Simulation summary

| Formula | Space group | System | lab value | Functional | Remark | Surface energy [J m-2] |
|---|---|---|---|---|---|---|
| MnP-type WP | Pnma | (101) surface | - | DFT (r2SCAN) | - | 1.53 |
| HfZr2N4 | Cmcm | (001) surface | - | r2SCAN+rVV10 | may be polar | 2.00 |
| GaAs | - | (110) surface | surface energy = 0.86 J/m² (zinc-blende, (110) face) | r2SCAN+rVV10 | - | 0.86 |
| Nb₃AuZn | P2₁3 | (211) surface | - | DFT (r2SCAN) | - | 2.13 |
| Ti₄V₃ | P2₁/m | (10-1) surface | - | DFT (r2SCAN) | - | 2.15 |
| Sr4Nb5O15 | C2/m | (311) surface | - | DFT (r2SCAN) | - | 1.33 |
| Tb5S7 | C2/m | (101) surface | - | r2SCAN+rVV10 | - | 0.87 |
| AgHgSeF | Pmma | (210) surface | - | DFT (r2SCAN) | perhaps lowered by a distortion | 0.26 |